Calculated properties

We ran scalar-relativistic r²SCAN on an isolated neutral Sc–La atom pair (lowest electronic state found, head-on collision, vs. center-of-mass energy) (remark: not checked against measurements) and found that its distance of closest approach (at 300 eV) is 0.862 Å, its distance of closest approach (at 1000 eV) is 0.609 Å and its distance of closest approach (at 3000 eV) is 0.4284 Å.

We ran scalar-relativistic Hartree-Fock on an isolated pair of neutral B and Rb atoms (lowest electronic state found, head-on collision, by centre-of-mass energy) (remark: not checked against measurements) and found that its distance of closest approach (at 1 eV) is 2.113 Å, its distance of closest approach (at 3 eV) is 1.824 Å, its distance of closest approach (at 10 eV) is 1.421 Å, its distance of closest approach (at 30 eV) is 1.115 Å, its distance of closest approach (at 100 eV) is 0.824 Å and its distance of closest approach (at 300 eV) is 0.574 Å.

When an isolated neutral Br–Re atom pair (lowest electronic state found, head-on collision, vs. center-of-mass energy) is calculated with scalar-relativistic CCSD(T) (remark: not checked against measurements), the distance of closest approach (at 300 eV) is 0.925 Å, the distance of closest approach (at 1000 eV) is 0.682 Å and the distance of closest approach (at 3000 eV) is 0.505 Å.

When an isolated neutral N–Na atom pair (lowest electronic state found, head-on collision, vs. center-of-mass energy) is calculated with scalar-relativistic MP2 (remark: not checked against measurements), the distance of closest approach (at 1 eV) is 1.640 Å, the distance of closest approach (at 3 eV) is 1.487 Å, the distance of closest approach (at 10 eV) is 1.196 Å, the distance of closest approach (at 30 eV) is 0.896 Å, the distance of closest approach (at 100 eV) is 0.639 Å and the distance of closest approach (at 300 eV) is 0.452 Å.

When an isolated neutral Rb–Mo atom pair (lowest electronic state found, head-on collision, vs. center-of-mass energy) is calculated with scalar-relativistic MP2 (remark: not checked against measurements; less sure, as one determinant describes the pair poorly), the distance of closest approach (at 1 eV) is 2.443 Å and the distance of closest approach (at 3 eV) is 2.113 Å.

We ran scalar-relativistic Hartree-Fock on an isolated neutral He–Fe atom pair (lowest electronic state found, head-on collision, vs. center-of-mass energy) (remark: not checked against measurements) and found that its distance of closest approach (at 1 eV) is 1.910 Å, its distance of closest approach (at 3 eV) is 1.422 Å, its distance of closest approach (at 10 eV) is 1.073 Å, its distance of closest approach (at 30 eV) is 0.795 Å, its distance of closest approach (at 100 eV) is 0.538 Å and its distance of closest approach (at 300 eV) is 0.3644 Å.

When an isolated neutral C–Pt atom pair (lowest electronic state found, head-on collision, vs. center-of-mass energy) is calculated with scalar-relativistic MP2 (remark: not checked against measurements; lacks spin-orbit coupling, which matters here), the distance of closest approach (at 1 eV) is 1.261 Å, the distance of closest approach (at 3 eV) is 1.233 Å, the distance of closest approach (at 10 eV) is 1.156 Å, the distance of closest approach (at 30 eV) is 1.028 Å and the distance of closest approach (at 100 eV) is 0.838 Å.

We ran scalar-relativistic r²SCAN on an isolated pair of neutral Ti and Rb atoms (lowest electronic state found, head-on collision, by centre-of-mass energy) (remark: not checked against measurements; r2SCAN's free Ti atom has a configuration that isn't the lowest in CCSD(T)) and found that its distance of closest approach (at 1 eV) is 2.244 Å, its distance of closest approach (at 3 eV) is 1.972 Å, its distance of closest approach (at 10 eV) is 1.664 Å, its distance of closest approach (at 30 eV) is 1.379 Å and its distance of closest approach (at 100 eV) is 1.067 Å.